Calculated properties

Crystal, System, Theory, Remark, Partial charge of the attacked phosphorus from Bader analysis [e], q_Bader(double-bond O) [e], Atoms-in-molecules (AIM) net charge of the molecule's chlorine [e], Bader charge of the transferred hydrogen [e]
borophosphosilicate glass with a 3:2:14 molar ratio of boron to phosphorus to silicon (model composition Si28B6P4O75), "reaction P=O + HCl → P(Cl)-OH of one molecule with one P=O bond, at one 1.45 Å bond picked as typical, with the attacked P bonded to O at 1.45, O at 1.56, O at 1.56 and O at 1.58 Å, and the double bond's O to 1 P, at the transition state", r2SCAN+rVV10, the glass is a bond-switching model, 3.61, -1.42, -0.60, 0.69